Calculated properties

trigonal hafnium tin selenide HfSn₄Se₁₀ (P3̄m1, no. 164) / rev-vdW-DF2 / formation energy from the elements: -0.54 eV per atom